First-principles data

Crystal & Symmetry & Case & Method & Remark & Result \\
\hline
diamond cubic elemental silicon & - & In on a lattice site neighboring Pt on a lattice site & HSE06 hybrid DFT & - & net spin magnetic moment m$_{s}$ at defect charge +1 0 Bohr magnetons; net spin magnetic moment m$_{s}$ at defect charge 0 1 Bohr magnetons; net spin magnetic moment m$_{s}$ at defect charge -1 0 Bohr magnetons \\
hexagonal germanium(IV) oxide & - & substitutional Al impurity at the Ge site & HSE06 hybrid DFT & - & net spin magnetic moment m$_{s}$ at defect charge +1 2 Bohr magnetons; net spin magnetic moment m$_{s}$ at defect charge 0 1 Bohr magnetons; net spin magnetic moment m$_{s}$ at defect charge -1 0 Bohr magnetons \\
monoclinic zirconium(IV) oxide & - & substitutional Ga impurity at the Zr site neighboring a substitutional Ge impurity at the Zr site & HSE06 hybrid DFT & the host may rearrange around Ga_Zr–Ge_Zr(+1) & net spin magnetic moment m$_{s}$ at defect charge +1 2 Bohr magnetons \\
InGaZnO4 & P2/m & Hf on In's site next to a vacancy of O, an ordered alloy & HSE06 hybrid DFT & - & net spin magnetic moment m$_{s}$ at defect charge +3 0 Bohr magnetons; net spin magnetic moment m$_{s}$ at defect charge +1 0 Bohr magnetons \\